HSE06 run on ScVS₂Se₂ [P3m1] finished: highest spin magnetic moment among all atomic sites = 1.110 Bohr magnetons
LDA run on Mg2H2O3 [P-3m1], neutral O interstitial, 28-atom cell, from the pure elements (remark: doubtful: it includes the strain energy of another functional's geometry) finished: energy of formation = 0.95 eV
PBE run on Zn₆AlGa₃O₁₂ (zinc aluminum gallium oxide) [Pm] finished: Ga–neighbour distance averaged over the 5 closest atoms = 1.989 Å, Al–neighbour distance averaged over the 5 closest atoms = 2.040 Å
HSE06@PBE run on GeSi₃O₈(001) surface [Immm], t_film = 9.1 Å finished: ionization potential (IP) = 8.83 eV
PBE+D3(BJ) run on ZrSn₂S₆ (zirconium tin sulfide) [P-3m1] finished: lattice parameter a = 3.658 Å, lattice parameter c = 17.33 Å
PBE run on intermetallic NiPd(11-20) surface [R-3m], t_film = 5.4 Å finished: nearest-neighbor distance averaged over all atoms = 2.496 Å, extent of the slab's atomic coordinates along the surface normal = 4.137 Å, closest atom–atom distance = 2.442 Å
PBE run on Li₆Hf₂O₇ (lithium hafnium oxide) [C2/c], Hf-site vanadium, 1 in every 4 substituted finished: lattice parameter a = 10.33 Å, unit cell dimension b = 5.905 Å, lattice parameter c = 10.02 Å, average bond length at the dopant site (6 nearest neighbors) = 1.992 Å, relative change in mean atomic volume = -3.686 %
PBEsol run on body-centered cubic tantalum, Zr at a substitutional site, Zr doping level: 6.25% finished: lattice parameter a = 3.297 Å, average bond length at the dopant site (8 nearest neighbors) = 2.894 Å, relative change in mean atomic volume = 1.346 %
PBEsol run on CdHgTe₂ (cadmium mercury telluride) [R3m], neutral vacant Hg site, 28-atom supercell, elemental reference states finished: energy of formation = 1.79 eV
PBE run on Ni₂AsI [P-6m2] finished: near-Fermi-level density of states (DOS, window half-width ≈ 0.2 eV) = 0.679 states/eV per atom, Fermi velocity averaged over the Fermi surface = 3.685 10⁵ m/s
optB86b-vdW run on WSSe [R3m], 2D form, thickness of 2 layers (remark: doubtful) finished: E_vac − E_CBM = 4.73 eV
PBE run on TiCrC2 [R-3m] (remark: doubtful) finished: lattice parameter a = 2.958 Å, lattice parameter c = 14.56 Å
r2SCAN run on WN [P63/mmc] finished: near-Fermi-level density of states (DOS, window half-width ≈ 0.4 eV) = 0.319 states/eV per atom
PBEsol run on intermetallic W₃Mo₂Ru [Amm2] finished: near-Fermi-level density of states (DOS, window half-width ≈ 0.4 eV) = 0.870 states/eV per atom
PBE run on beta-Sn [I41/amd], (110) surface, 10.3 Å film (remark: doubtful: it includes the strain energy of another functional's geometry) finished: surface energy per unit area = 0.46 J m-2 [measured: Sn (I41/amd): mean surface energy 0.68 J/m² (at the melting point)]
LDA run on hcp nickel(0001) surface, t_film = 4.0 Å finished: net magnetic moment μ = 0.63 μB per atom
LDA run on Ge4S2SeTe [Pm], sheet, 1 layer (remark: doubtful) finished: E_vac − E_CBM = 3.86 eV
LAK run on AlNbO4 [Pbcn] finished: calculated largest gap near E_F = 3.297 eV, calculated energy of the lowest unoccupied state relative to the highest occupied state = 3.297 eV
GFN1-xTB (tight binding) run on Ge₅Si₃ [Cm], Si-site B (site 3 of 3), 1 in every 12 substituted finished: calculated largest gap near E_F = 0.256 eV, calculated energy of the lowest unoccupied state relative to the highest occupied state = 0.000 eV
rev-vdW-DF2 run on GeTiO₃ [R-3] finished: mean atomic volume = 14.2 A^3/atom
SevenNet-l3i5 (machine-learned potential) run on λ-lanthanum borate(010) surface, t_film = 10.2 Å finished: surface energy per unit area = 1.07 J m-2
SCAN run on HfSnO₄ (hafnium tin oxide) [Pmn2₁] (remark: doubtful: it includes the strain energy of another functional's geometry) finished: formation enthalpy = -2.88 eV/atom
PBEsol run on Y₂Sc₃N₅ (yttrium scandium nitride) [C2/m], neutral N on the Sc site (site 2 of 2), supercell of 30 atoms finished: calculated largest gap near E_F = 0.221 eV, calculated energy of the lowest unoccupied state relative to the highest occupied state = 0.221 eV
PBEsol run on SnGe (tin germanide) [Pmma], neutral Sn on the Ge site, supercell of 32 atoms finished: near-Fermi-level density of states (DOS, window half-width ≈ 0.4 eV) = 0.094 states/eV per atom
PBEsol run on Li3LaBi2, (10-10) film, about 12 Å thick, with Cu for the outermost Li (remark: doubtful: the gap is so narrow that the bands may be crossed or inverted) finished: calculated electronic band gap = 0.06 eV
HSEsol run on 4H-germanium(0001) surface, H-terminated 20.0 Å slab finished: E_vac − E_CBM = 4.08 eV
SevenNet-l3i5 (machine-learned potential) run on rock-salt RbF [Fm-3m], (001) surface, 14.4 Å film finished: surface energy per unit area = 0.16 J m-2
PBEsol run on ZrV₂O₆H₂ [P-3m1] (remark: doubtful) finished: reciprocal of the direction-averaged inverse hole effective mass = 2.298 m_0
revPBE+D3(BJ) run on PbSnO₂ (lead tin oxide) [P4/nmm], 2D form, thickness of 3 layers finished: calculated E_g^dir = 2.031 eV
PBEsol run on intermetallic Ta₃WMo₂(010) surface [Amm2], t_film = 9.6 Å finished: surface energy per unit area = 3.63 J m-2
PBEsol run on rhombohedral chromium(III) sulfide, S-site P, 1 in every 18 substituted finished: total magnetic moment per cell = 0.986 Bohr magnetons, highest spin magnetic moment among all atomic sites = 2.449 Bohr magnetons
HSEsol run on O1-nickel dioxide [P-3m1], 2D form, 1-layer finished: E_vac − E_CBM = 6.95 eV